According to HSE06-D3(BJ)//r²SCAN+rVV10, MoCl5 adsorbed on a full inhibitor layer of bis(dimethylamino)dimethylsilane (bound by SiMe2(NMe2)2 + H* → SiC4H12N* + C2H7N; 0.7 per nm²) on amorphous SiO$_{2}$ with a methylated surface, used as a model of SiOCH, having 2.8 Si-CH$_{3}$ and 1.4 OH per square nanometer (1.45 nm² cell) (remark: not checked against measurements; its electronic state is in doubt; one patch of a glass that a learned potential made; the adsorbed precursor is ionized, so this holds only at about one per cell; the slab may have a lower form) has a molecular adsorption energy (negative if bound) of -0.93 eV.
At the ωB97M-V//r²SCAN+rVV10 level, tricarbonyl(cycloheptatriene)molybdenum adsorbed on β-Si$_{3}$N$_{4}$(0001) surface terminated with 6.0 OH nm⁻² and 6.0 NH nm⁻² (1.50 nm² cell) (remark: not checked against measurements; the slab has a lower form) shows a molecular adsorption energy (negative if bound) of -0.87 eV.
According to r²SCAN+rVV10, tetrakis(dimethylamido)hafnium adsorbed on a full inhibitor layer of 3-hexyne (bound by hexyne → C6H9* + ½ H2; 3.4 per nm²), less one molecule per cell, on clean (110) surface of tungsten (1.48 nm² cell) (remark: not checked against measurements) has a molecular adsorption energy (negative if bound) of -0.89 eV.